First-principles data

Q: What does PBEsol + Landauer transport give for the Al-doped Σ7 (321)[-111] symmetric tilt grain boundary of fcc Ir (substituted for Ir, areal solute concentration 3.62 atoms/nm²) (remark: the same calculation in r2SCAN missed its lab check on pure metals' clean boundaries; the solute changed the boundary's structure; may not be converged)?
A: The segregation-induced change in GB specific resistance is 0.1 fΩ m², the area-specific resistance is 0.823 fΩ m², the mean electron reflection probability is 62.4 % and the Landauer conductance per unit area is 0.7579 ×10¹⁵ S/m².

Task: estimate the PBEsol + spin-orbit coupling + Landauer transport result for Cu at the symmetric Σ9 (114)[1-10] tilt GB in W (bcc) (substituted for W, areal solute concentration 4.69 atoms/nm²) (remark: the same calculation in r2SCAN missed its lab check on pure metals' clean boundaries; the functionals differ widely on the added resistance; may not be converged).
Answer: segregation-induced change in GB specific resistance 0.25 fΩ m², area-specific resistance 1.85 fΩ m², mean electron reflection probability 59.9 % and Landauer conductance per unit area 0.3240 ×10¹⁵ S/m²

Task: estimate the PBEsol + Landauer transport result for Mg at the Σ11 (332)[1-10] STGB in fcc Al (substituted for Al, areal solute concentration 2.67 atoms/nm²) (remark: the same calculation in r2SCAN missed its lab check on pure metals' clean boundaries; may not be converged).
Answer: segregation-induced change in GB specific resistance 0.008 fΩ m², area-specific resistance 0.319 fΩ m², mean electron reflection probability 31.8 % and Landauer conductance per unit area 0.9986 ×10¹⁵ S/m²

Task: estimate the r²SCAN + Landauer transport result for Sn at the Σ11 (113)[1-10] symmetric tilt grain boundary in bcc Mo (substituting for Mo, 3.04 solute atoms per nm²) (remark: this method missed its lab check on pure metals' clean boundaries; may not be converged).
Answer: segregation-induced change in GB specific resistance 0.142 fΩ m², area-specific resistance 1.00 fΩ m², mean electron reflection probability 54.9 % and Landauer conductance per unit area 0.5494 ×10¹⁵ S/m²

Q: What does r²SCAN + Landauer transport give for P at the Σ19 (331)[1-10] symmetric tilt grain boundary in fcc Cu (substituting for Cu, 0.9 solute atoms per nm²) (remark: this method missed its lab check on pure metals' clean boundaries; may not be converged)?
A: The segregation-induced change in GB specific resistance is 0.044 fΩ m², the area-specific resistance is 0.298 fΩ m², the mean electron reflection probability is 25.6 % and the Landauer conductance per unit area is 0.8593 ×10¹⁵ S/m².